DFT results

NaZrTcH6 (F-43m, no. 216) by at 0 K, r2SCAN → maximum r_ij^S 15.73 pm/V, maximum clamped electro-optic figure of merit n³r 376.0 pm/V, best-direction ratio of clamped n³r to the dielectric constant along the field 15.85 pm/V
NaSH (R3m) by the Bethe-Salpeter equation (on r2SCAN's bands) → BSE binding energy of the lowest singlet exciton 0.591 eV, E(first bright exciton) − E(S_1) 0.000 meV, energy difference ΔE between the first non-dark singlet state and the lowest singlet state 0.000 meV
LiSbS2 (Cc) by HSE06 → calculated band gap 0.4 eV
BaCuSbSe3 (Cmcm, no. 63) by a calculation of effective masses (r2SCAN on HSE06's structure, without spin-orbit coupling) → electron DOS mass 1.26 m_0, effective electron mass m_n* in the direction of largest mass 3.68 m_0, valence-band DOS effective mass 0.49 m_0, minimum energy spacing between the highest and second-highest valence bands near the band edge 0.47 eV
ZnAs2 (I4_122, no. 98), temperature: 300 by Boltzmann equation in PET-MAD, on a structure that the potential relaxed and DFT didn't → average κ_L at room temperature (MLIP, BTE) 4.10 W/m-K, largest principal value of the lattice thermal conductivity tensor at room temperature (machine learning interatomic potential, phonon BTE) 5.62 W/m-K, lowest directional lattice thermal conductivity at room temperature from the Boltzmann transport equation with a machine-learning interatomic potential 3.34 W/m-K, lattice thermal conductivity anisotropy ratio κ_max/κ_min at room temperature (BTE, machine-learned potential) 1.69, orientation-averaged phonon thermal conductivity at room temperature excluding phonon-isotope scattering (BTE with MLIP force constants) 4.14 W/m-K, MLIP-BTE average phonon linewidth normalized by frequency at room temperature 2.1 %
Na2Ba2O3 (I213) by r2SCAN → net spin moment 0.0 μ_B/atom
Li2PdH2 (I4/mmm, no. 139) by r2SCAN → ρ 4.12 g/cm3, formation energy ΔE_cp relative to the most competing phases -25 meV atom⁻¹, density of states at the Fermi energy 0.07 per eV per atom
W2NiB2 (Immm) by r2SCAN → net spin moment 0.0 μ_B/atom
KRhBi (P4/nmm, no. 129) by r2SCAN → root-mean-square band velocity at E_F 3.57 10⁵ m/s, intermediate-to-minimum plasma frequency ratio 2.2
K2SnF6 (P31c, no. 159) by r2SCAN (remark: without LO-TO splitting) → top zone-centre optical mode 578 cm^-1
Ca2MgNi3N3 (P-62m, no. 189) by a learned potential, Reuss's bound at 300 K, on a structure that the potential relaxed and DFT didn't → Reuss-averaged bulk modulus B_R at room temperature (ML potential) 77.8 GPa
Li3SbS3 (R3m, no. 160) by r2SCAN → volume 20 Å³ per atom
Li2Y3O5 (C2/m, no. 12) by PBEsol → calculated band gap 0.0 eV
HfGeTe4 (Cmc21) by rev-vdW-DF2 → E_form -0.5 eV atom⁻¹
chalcopyrite ZnGeAs2 (I-42d, no. 122) by r2SCAN → r2SCAN-calculated ε_inf 13.62
CaAgZn (Pnma, no. 62) by r2SCAN → width of the hyperbolic energy window 0.00 eV, CIELAB chroma C*_ab 2, L* value 88, a* -2, b* 1, lowest principal plasma energy 4.51 eV